ordered Mg0.2Cd0.8S (I-4m2, No. 119) / r2SCAN / lattice constant a 4.129 Å / lattice constant c 29.11 Å
ScPtAg intermetallic (P4/nmm, No. 129), (100) slab, 8.7 Å film / r2SCAN (remark: doubtful) / density of states within about 0.2 eV of the Fermi level 0.495 states/eV per atom
ordered Ba0.5Sr0.5Au2 (P6/mmm, No. 191), (11-20) slab, 4.8 Å film / PBEsol+D3(BJ) (remark: doubtful: it includes the strain energy of another functional's geometry) / surface energy 1.3 J/m²
gadolinium pyrogermanate (C2/m, No. 12), (110) slab, 5.5 Å film / HSEsol / ionization potential 7.5 eV